{"formula": "Y2Ni2Sn", "case": "(010) film, about 11 Å thick", "xc": "rMS-RPBEl", "calculated band gap [eV]": 0.00}
{"formula": "ordered Ba₁.₅Sr₁.₅LaIn₄", "sg": "No. 139", "xc": "MS1", "remark": "doubtful: it includes the strain energy of another functional's geometry", "formation energy [eV per atom]": -0.50}
{"formula": "CaMgSc4O8", "sg": "R3m", "case": "Ag substituting for Ca, 1 in 4", "xc": "r2SCAN meta-GGA", "substitution energy [eV]": 6.70}
{"formula": "SnZnS2", "sg": "Cm", "case": "sheet, 3 layers", "xc": "r2SCAN+D3(BJ)-ATM+SOC", "cleavage energy [J/m²]": 0.38}
{"formula": "barium lead chloride (BaPbCl₄)", "sg": "No. 123", "case": "(101)-oriented surface, 8.2 Å thin film", "xc": "rSCAN", "electron affinity [eV]": 3.39}
{"formula": "intermetallic Pt₁₂InSn₃", "sg": "No. 123", "case": "point defect Pd(Pt) (site 1 of 5), 1/24 substitution", "xc": "GGA-PBEsol", "density of states within about 0.4 eV of the Fermi level [states/eV per atom]": 0.424}
{"formula": "PdAu2Zn6", "sg": "C2/m", "case": "(100) surface, 12.5 Å film", "xc": "HSE06 hybrid DFT", "calculated band gap [eV]": 0.00}
{"formula": "indium bismuth telluride (InBi₂Te₄)", "sg": "No. 166", "case": "atomically thin sheet, layer number N = 1", "xc": "HSE06+D3(BJ)", "calculated band gap [eV]": 0.00}
{"formula": "lanthanum copper oxide (La₄Cu₂O)", "sg": "No. 139", "xc": "vdW-DF2", "remark": "doubtful: it includes the strain energy of another functional's geometry", "formation energy [eV per atom]": -1.00}
{"formula": "zircon-type ScVO4", "sg": "I41/amd", "case": "Ga substituting for V, 1 in 8", "xc": "r2SCAN+D3(BJ)", "net spin moment of the cell [μB]": 2, "largest spin moment on one atom [μB]": 0.357}
{"formula": "In₄Al₂P₃As₃", "sg": "No. 146", "case": "point defect P(As)⁰ (site 2 of 3), 24-atom simulation cell", "xc": "r2SCAN50", "calculated widest gap near the Fermi level [eV]": 3.707, "calculated gap between filled and empty levels [eV]": 3.707}
{"formula": "HgGa4Sb4Te", "sg": "R3m", "case": "(11-20) surface, 6.5 Å film", "xc": "r2SCAN+SOC", "remark": "doubtful: it includes the strain energy of another functional's geometry", "surface energy [J/m²]": 0.47}
{"formula": "tantalum niobium carbide (TaNbC)", "sg": "No. 26", "xc": "r2SCAN meta-GGA", "transverse speed of sound in a polycrystal [km/s]": 3.564, "elastic Debye temperature [K]": 490.4}
{"formula": "Rb2AgRhCl6", "case": "(10-10) film, about 12 Å thick (on the ordered crystal's own axes), with Na for the outermost Rb", "xc": "HSE06 hybrid DFT", "ionization energy [eV]": 6.68}
{"formula": "cesium copper zinc selenide (CsCuZnSe₂)", "sg": "No. 67", "xc": "DD-PBE0+SOC", "calculated widest gap near the Fermi level [eV]": 3.288, "calculated gap between filled and empty levels [eV]": 3.288}
{"formula": "LaPTe", "sg": "No. 62", "case": "(010)-oriented surface, 10.1 Å thin film", "xc": "r2SCAN+D4", "work function [eV]": 4.04}